Relaxed structures from a DFT study of N on P's site at the In core of the 30° Shockley partial in InP (F-43m)

They can include metastable forms and reference structures, such as a clean host or a free molecule. Learned potentials proposed many of the starting structures, and made any amorphous part.

The defect in the dipole's cell (In288NP287, charge +3, net moment 1 μB), relaxed in r2SCAN:
576
Lattice="22.3452 -20.4671 0.9988 21.172 20.4671 -0.9253 0 0 16.707" pbc="T T T"
P 13.006 9.784 -0.401
P 27.516 9.782 -0.252
In 15.431 10.631 -0.282
In 29.913 10.638 -0.348
P 15.462 13.203 -0.27
P 17.898 6.39 -0.224
P 25.148 6.375 -0.182
In 20.315 7.228 -0.186
In 27.544 7.235 -0.232
P 20.286 9.783 -0.21
In 22.698 10.629 -0.202
P 22.7 13.185 -0.172
In 17.891 14.04 -0.189
In 25.106 14.035 -0.204
P 22.822 2.967 -0.093
In 17.974 3.837 -0.147
In 25.218 3.824 -0.109
In 32.476 3.876 -0.068
P 17.954 16.605 -0.109
P 25.127 16.589 -0.126
In 20.385 17.469 -0.078
In 15.864 0.443 0.04
In 22.953 0.416 0.042
In 30.139 0.472 0.028
P 13.525 -0.478 0.141
In 20.707 -2.982 0.178
In 13.552 -3.031 0.292
In 27.992 -3.003 0.27
P 30.523 -7.238 0.405
P 32.96 -3.758 0.402
In 11.179 -6.561 0.48
In 32.94 -6.357 0.502
P 11.229 -4.048 0.491
P 8.743 -7.29 0.613
In 6.347 -3.012 0.732
In 35.375 -2.902 0.818
P 6.386 -0.448 0.865
In 4.052 0.465 0.979
P 42.92 -0.436 1.069
In 40.531 0.435 1.118
P 35.545 -0.306 1.168
P 4.398 2.999 1.236
In 6.855 3.826 1.302
P 6.917 6.384 1.421
In 35.663 3.859 1.533
P 9.972 -0.637 1.629
P 35.924 6.401 1.551
In 9.357 7.193 1.62
P 11.893 2.92 1.719
N 33.543 3.185 1.741
In 31.143 7.319 1.714
P 31.136 9.848 1.734
In 11.794 10.653 1.67
In 14.305 3.823 1.849
P 14.246 6.381 1.768
P 28.768 6.398 1.846
P 16.653 9.79 1.816
In 26.311 10.633 1.844
In 28.802 3.847 1.935
P 21.529 6.378 1.912
In 16.669 7.228 1.853
In 23.936 7.227 1.906
P 23.906 9.781 1.885
In 19.075 10.631 1.876
P 19.091 13.192 1.902
P 26.306 13.185 1.872
In 21.508 14.043 1.924
P 19.193 2.979 1.964
P 26.427 2.968 1.987
In 21.603 3.825 1.986
P 21.561 16.603 2.007
In 23.976 17.467 1.988
P 24.177 -0.447 2.138
P 31.398 -0.36 2.115
In 12.243 0.409 2.144
In 19.36 0.43 2.146
In 26.56 0.419 2.126
In 33.541 1.023 2.111
In 21.925 -16.613 2.232
P 16.959 -0.422 2.191
P 19.504 -17.48 2.273
P 21.999 -14.059 2.325
In 24.421 -13.208 2.336
In 21.991 -6.398 2.344
P 21.93 -3.842 2.272
In 17.108 -2.974 2.302
In 24.339 -3 2.288
In 17.175 -13.215 2.387
P 17.186 -10.659 2.42
P 24.446 -10.648 2.371
In 19.599 -9.802 2.372
In 26.869 -9.804 2.421
P 19.579 -7.245 2.358
P 26.869 -7.237 2.394
In 14.758 -6.393 2.445
P 14.714 -3.84 2.408
P 29.268 -3.806 2.382
In 31.69 -2.929 2.437
In 29.29 -6.386 2.473
In 9.962 -3.101 2.474
P 31.725 -10.694 2.567
In 12.378 -9.797 2.564
P 12.36 -7.256 2.606
P 34.162 -7.229 2.609
In 7.537 -6.442 2.713
In 36.591 -6.395 2.8
P 7.56 -3.891 2.771
In 7.816 0.425 2.798
P 36.643 -3.815 2.866
In 39.1 -3.01 2.983
P 2.955 -0.44 3.084
In 0.57 0.436 3.128
P 39.324 -0.452 3.187
In 36.962 0.426 3.236
P 8.13 2.924 3.375
P 37.014 2.987 3.509
In 32.486 3.939 3.585
In 34.78 7.305 3.648
In 10.591 3.718 3.747
P 10.582 6.303 3.731
P 32.38 6.463 3.752
In 13 7.203 3.838
P 13.006 9.781 3.776
In 29.927 10.662 3.839
In 27.552 7.249 3.932
P 27.527 9.798 3.925
In 15.429 10.634 3.892
P 15.452 13.206 3.899
P 15.532 2.972 3.975
P 30.109 3.002 3.959
In 17.957 3.82 4.036
P 17.89 6.378 3.955
P 25.157 6.382 3.994
In 20.308 7.225 3.994
P 20.287 9.783 3.968
In 22.701 10.634 3.976
P 22.714 13.194 4.005
In 17.883 14.035 3.99
In 25.125 14.052 3.975
P 22.827 2.972 4.085
In 25.221 3.831 4.07
P 17.94 16.598 4.074
P 25.186 16.613 4.051
In 20.366 17.461 4.103
P 27.757 -0.451 4.237
P 20.596 -0.434 4.225
In 15.667 0.427 4.241
In 22.986 0.422 4.222
In 30.108 0.45 4.179
P 23.113 -17.475 4.315
In 18.271 -16.608 4.343
In 25.542 -16.616 4.329
P 25.621 -14.059 4.428
In 20.795 -13.203 4.416
P 23.211 -7.242 4.439
In 18.383 -6.387 4.449
P 18.325 -3.835 4.383
P 25.574 -3.845 4.392
In 20.725 -2.986 4.356
In 27.987 -3.001 4.441
P 13.226 -0.432 4.369
P 18.377 -14.058 4.459
In 28.049 -13.218 4.499
P 28.086 -10.653 4.52
P 20.809 -10.646 4.457
In 16.01 -9.785 4.518
In 23.227 -9.8 4.455
P 15.98 -7.24 4.515
In 25.629 -6.405 4.47
In 13.478 -2.981 4.474
P 13.606 -10.635 4.617
In 30.513 -9.815 4.634
P 30.527 -7.234 4.577
P 32.984 -3.755 4.566
In 32.944 -6.353 4.669
In 11.115 -6.349 4.668
P 11.059 -3.762 4.685
P 8.737 -7.258 4.797
In 6.433 -3.005 4.902
In 35.44 -3.012 4.976
P 6.722 -0.444 4.992
In 4.276 0.423 5.125
P 35.774 -0.468 5.333
P 42.865 -0.443 5.259
In 40.489 0.44 5.31
In 33.562 0.707 5.324
P 4.432 2.978 5.401
In 6.876 3.809 5.459
P 6.926 6.372 5.583
In 35.978 3.936 5.656
P 35.982 6.47 5.723
P 33.565 3.174 5.794
In 9.36 7.193 5.788
In 11.791 10.653 5.844
P 11.842 2.886 5.927
P 14.232 6.358 5.95
In 31.162 7.259 5.874
P 31.147 9.804 5.899
In 14.276 3.792 6.039
In 28.854 3.853 6.037
P 28.772 6.397 6.012
In 16.657 7.217 6.029
P 16.647 9.783 5.991
In 26.309 10.626 6.021
P 19.198 2.979 6.139
P 26.465 2.975 6.149
P 21.532 6.379 6.088
In 23.939 7.226 6.08
P 23.905 9.779 6.062
In 19.07 10.626 6.053
P 19.09 13.188 6.077
P 26.3 13.177 6.056
In 21.509 14.042 6.098
In 23.98 17.476 6.148
In 21.606 3.826 6.162
P 21.565 16.603 6.176
P 16.976 -0.432 6.289
P 24.186 -0.439 6.333
P 31.464 -0.391 6.251
In 19.37 0.43 6.284
In 26.572 0.426 6.319
P 19.471 -17.472 6.422
In 21.901 -16.612 6.399
P 21.991 -14.057 6.498
In 24.411 -13.202 6.512
P 24.442 -10.644 6.546
P 19.588 -7.227 6.542
In 22 -6.388 6.524
P 14.714 -3.852 6.533
P 21.937 -3.832 6.457
P 29.261 -3.825 6.549
In 17.106 -2.983 6.458
In 24.347 -2.993 6.466
In 17.218 -13.165 6.562
P 17.209 -10.62 6.604
In 19.62 -9.78 6.552
In 26.865 -9.806 6.599
P 26.864 -7.241 6.569
In 14.762 -6.404 6.601
In 29.286 -6.399 6.646
In 31.678 -2.948 6.59
In 12.106 0.402 6.565
P 31.724 -10.695 6.74
In 12.377 -9.809 6.696
P 12.362 -7.268 6.694
P 34.16 -7.231 6.783
In 7.531 -6.455 6.908
In 9.927 -3.1 6.915
In 36.596 -6.426 6.992
P 7.529 -3.909 6.995
P 36.654 -3.854 7.072
In 39.098 -3.012 7.17
P 2.98 -0.428 7.18
In 7.674 0.44 7.226
In 0.586 0.437 7.258
P 39.302 -0.45 7.394
In 36.948 0.479 7.439
P 8.082 2.96 7.577
P 9.93 -0.628 7.739
P 37.103 3.014 7.726
In 34.783 7.319 7.823
In 10.556 3.737 7.943
In 32.353 3.949 7.935
P 10.571 6.317 7.909
P 32.378 6.475 7.968
In 12.994 7.205 8.015
P 13.004 9.782 7.952
In 29.925 10.617 8.007
P 15.562 2.977 8.15
P 17.897 6.393 8.132
In 27.554 7.229 8.11
P 20.285 9.784 8.146
P 27.523 9.776 8.1
In 15.431 10.624 8.074
P 15.461 13.194 8.089
P 30.021 3.007 8.164
In 17.975 3.84 8.21
In 25.235 3.824 8.232
P 25.156 6.374 8.169
In 20.316 7.228 8.17
In 22.699 10.628 8.154
P 22.698 13.185 8.184
In 17.889 14.037 8.168
In 25.106 14.034 8.153
P 25.126 16.588 8.231
In 30.19 0.471 8.314
P 22.834 2.97 8.258
P 17.955 16.602 8.254
In 20.385 17.467 8.28
P 20.555 -0.426 8.407
P 27.828 -0.447 8.403
In 15.863 0.444 8.395
In 22.958 0.419 8.402
P 23.111 -17.474 8.475
In 25.546 -16.619 8.486
In 20.71 -2.978 8.531
P 13.525 -0.478 8.496
In 18.347 -16.599 8.55
P 25.622 -14.062 8.593
P 18.396 -14.048 8.637
In 20.809 -13.195 8.598
P 20.821 -10.64 8.635
In 23.236 -9.795 8.635
P 23.219 -7.238 8.616
In 18.371 -6.378 8.627
In 25.636 -6.401 8.646
P 18.304 -3.824 8.562
P 25.585 -3.84 8.568
In 13.552 -3.033 8.646
In 28 -3.003 8.611
In 28.054 -13.233 8.666
P 28.085 -10.665 8.694
In 15.996 -9.773 8.696
P 15.962 -7.223 8.696
P 32.964 -3.765 8.737
P 13.583 -10.606 8.793
In 30.511 -9.824 8.81
P 30.522 -7.243 8.754
In 11.179 -6.563 8.835
In 32.94 -6.365 8.845
P 11.229 -4.05 8.846
P 8.748 -7.307 8.969
In 6.347 -3.014 9.09
In 35.413 -3.025 9.151
P 6.384 -0.45 9.222
In 4.05 0.464 9.336
P 42.918 -0.437 9.433
P 35.705 -0.453 9.496
In 40.528 0.434 9.487
P 4.389 2.999 9.589
In 6.848 3.825 9.655
In 35.979 3.946 9.832
P 6.913 6.382 9.774
P 35.982 6.473 9.895
P 9.971 -0.639 9.984
In 33.553 0.679 9.968
In 9.354 7.19 9.973
In 11.79 10.649 10.022
P 11.892 2.919 10.073
P 33.56 3.16 10.07
P 14.244 6.381 10.122
In 31.159 7.277 10.08
P 31.147 9.815 10.093
In 14.303 3.823 10.203
P 28.773 6.398 10.199
In 16.667 7.229 10.209
P 16.65 9.791 10.176
P 23.911 9.777 10.239
In 19.072 10.63 10.231
In 26.318 10.625 10.199
P 26.31 13.178 10.226
P 19.203 2.981 10.318
P 26.44 2.966 10.337
In 21.617 3.825 10.341
In 28.81 3.855 10.258
P 21.535 6.378 10.266
In 23.944 7.223 10.26
P 19.089 13.192 10.26
In 21.506 14.043 10.28
In 23.974 17.467 10.344
P 21.559 16.602 10.365
P 16.959 -0.421 10.544
P 24.202 -0.441 10.49
P 31.394 -0.438 10.478
In 12.242 0.408 10.498
In 19.36 0.432 10.5
In 26.594 0.418 10.473
P 19.516 -17.478 10.628
In 21.935 -16.615 10.587
P 21.937 -3.832 10.624
In 24.347 -2.994 10.638
P 22.001 -14.059 10.679
In 17.225 -13.166 10.736
In 24.421 -13.21 10.689
P 24.445 -10.65 10.725
In 19.62 -9.779 10.724
P 19.589 -7.228 10.711
P 26.86 -7.247 10.747
In 22.001 -6.387 10.696
P 29.25 -3.838 10.731
In 17.109 -2.974 10.655
P 17.208 -10.621 10.772
In 26.866 -9.813 10.774
In 14.757 -6.394 10.798
In 29.281 -6.411 10.824
P 14.714 -3.841 10.761
In 9.962 -3.104 10.828
In 31.675 -3.005 10.787
P 31.721 -10.697 10.92
In 12.382 -9.807 10.917
P 12.362 -7.263 10.96
P 34.157 -7.234 10.961
In 7.543 -6.454 11.068
P 7.562 -3.9 11.125
In 36.592 -6.423 11.169
P 36.644 -3.846 11.247
In 7.817 0.427 11.152
In 39.092 -3.014 11.343
P 2.952 -0.439 11.441
In 0.566 0.437 11.49
P 39.29 -0.449 11.555
In 36.943 0.486 11.613
P 8.128 2.926 11.727
P 37.096 3.022 11.908
In 34.792 7.285 12.012
In 10.589 3.719 12.1
P 10.581 6.304 12.085
P 13.003 9.783 12.132
In 32.342 3.941 12.229
P 32.379 6.462 12.165
In 12.999 7.204 12.192
In 29.939 10.638 12.199
P 15.533 2.972 12.328
P 17.891 6.378 12.308
In 20.31 7.223 12.346
In 27.561 7.24 12.296
P 20.288 9.782 12.32
P 27.534 9.789 12.281
In 15.427 10.635 12.255
In 22.702 10.633 12.327
P 15.448 13.208 12.275
In 17.88 14.038 12.348
In 25.126 14.05 12.326
P 22.845 2.973 12.441
P 30.01 2.996 12.365
In 17.96 3.819 12.387
In 25.246 3.827 12.432
P 25.164 6.378 12.35
P 22.715 13.192 12.357
P 17.933 16.603 12.435
P 25.188 16.611 12.403
In 30.142 0.462 12.546
In 20.361 17.463 12.46
P 27.792 -0.459 12.59
P 20.602 -0.432 12.575
In 15.666 0.427 12.594
In 22.994 0.423 12.569
P 23.107 -17.474 12.681
In 18.346 -16.596 12.732
In 25.538 -16.617 12.687
P 18.326 -3.834 12.737
P 25.574 -3.845 12.745
In 20.727 -2.984 12.708
P 13.226 -0.434 12.723
P 25.618 -14.061 12.784
P 18.391 -14.045 12.816
In 20.807 -13.194 12.774
P 20.815 -10.639 12.811
In 23.232 -9.797 12.81
P 23.212 -7.239 12.793
In 18.384 -6.386 12.803
In 25.63 -6.406 12.824
In 13.478 -2.984 12.828
In 27.989 -3.014 12.794
In 28.047 -13.221 12.854
P 28.083 -10.657 12.875
In 16.009 -9.786 12.873
P 15.98 -7.24 12.869
P 30.521 -7.242 12.933
P 32.968 -3.772 12.93
P 13.607 -10.65 12.971
In 30.511 -9.822 12.99
In 11.116 -6.355 13.022
In 32.941 -6.371 13.028
P 11.059 -3.767 13.038
P 8.743 -7.276 13.151
In 6.434 -3.006 13.252
In 35.417 -3.012 13.335
P 6.725 -0.444 13.344
In 4.28 0.424 13.478
P 42.848 -0.441 13.617
P 35.693 -0.44 13.677
In 40.47 0.444 13.674
P 4.434 2.978 13.756
In 6.878 3.81 13.813
P 6.927 6.374 13.938
In 35.976 3.931 14.035
P 35.976 6.465 14.096
In 9.36 7.195 14.143
In 33.547 0.675 14.24
In 11.792 10.656 14.201
P 11.843 2.886 14.279
P 14.232 6.358 14.303
In 31.169 7.245 14.288
P 16.649 9.781 14.347
P 31.149 9.793 14.277
P 33.563 3.156 14.361
In 14.277 3.792 14.39
P 21.532 6.377 14.439
P 28.773 6.397 14.386
In 16.658 7.216 14.383
In 23.938 7.225 14.433
P 23.905 9.777 14.414
In 19.072 10.626 14.405
In 26.309 10.625 14.373
P 19.093 13.188 14.43
P 26.301 13.175 14.407
In 21.51 14.042 14.449
P 19.2 2.977 14.489
P 26.469 2.972 14.533
In 21.608 3.824 14.511
In 28.856 3.857 14.486
P 21.567 16.603 14.527
In 23.982 17.476 14.499
P 16.977 -0.434 14.641
In 19.37 0.428 14.633
P 24.187 -0.441 14.68
P 31.375 -0.445 14.668
In 26.575 0.421 14.665
P 19.473 -17.472 14.83
In 21.903 -16.612 14.777
P 21.936 -3.834 14.811
In 17.106 -2.985 14.811
In 24.346 -2.995 14.821
P 21.989 -14.057 14.86
In 17.214 -13.169 14.919
In 24.41 -13.204 14.869
P 24.439 -10.647 14.902
In 19.617 -9.782 14.906
P 19.586 -7.229 14.896
P 26.857 -7.248 14.925
In 21.999 -6.39 14.879
P 14.714 -3.854 14.887
P 29.241 -3.841 14.91
In 12.106 0.403 14.918
P 17.205 -10.623 14.959
In 26.862 -9.812 14.955
P 12.362 -7.274 15.048
In 14.762 -6.406 14.956
In 29.278 -6.413 15.003
In 31.663 -3.007 14.971
P 31.725 -10.693 15.096
In 12.377 -9.816 15.05
P 34.158 -7.227 15.145
In 7.53 -6.454 15.253
P 7.529 -3.909 15.344
In 9.928 -3.1 15.267
In 36.584 -6.393 15.358
P 36.621 -3.809 15.453
In 39.078 -3.004 15.527
P 2.982 -0.428 15.529
In 0.589 0.437 15.607
In 7.677 0.442 15.577
P 39.258 -0.44 15.75
In 36.905 0.497 15.838
P 8.086 2.961 15.929
P 9.931 -0.628 16.092
P 37.014 3.029 16.153
In 34.766 7.32 16.199
In 10.559 3.738 16.296
P 10.573 6.318 16.263
P 32.388 6.416 16.375
In 12.996 7.207 16.369
P 15.561 2.976 16.501
P 30.084 3.008 16.588
P 23.122 -17.476 16.84
In 25.553 -16.618 16.843
P 27.788 -0.451 16.766
P 20.551 -0.43 16.758
In 18.28 -16.602 16.939
P 25.624 -14.061 16.949
P 18.301 -3.828 16.916
P 25.579 -3.844 16.925
P 18.379 -14.053 16.997
In 20.797 -13.201 16.957
In 28.056 -13.231 17.022
P 28.086 -10.662 17.049
P 20.813 -10.646 16.99
In 23.229 -9.8 16.991
P 23.214 -7.242 16.971
In 18.368 -6.383 16.982
In 25.631 -6.404 17.003
In 15.993 -9.78 17.054
P 15.96 -7.23 17.052
P 13.578 -10.608 17.15
In 30.512 -9.82 17.167
